First-principles data

[PBEsol ΔSCF on r2SCAN+rVV10 geometries] pristine Co(0001), surface Co atom (bonded to 9 Co, and to Cl of the adsorbate; 0.1 Å above the adsorbate-free surface's top heavy atom; one of 3 alike) beside reacted SiMe3Cl (split into C2H6Si (on Co), CH3 (on Co) and Cl (on Co)), coverage 1.19 per nm² (remark: its lab check passed, but had no case like this; other products may be lower; about the mean of a spin-split line): E_B(Co 2p3/2) − E_B(substrate Co 2p3/2) = -0.19 eV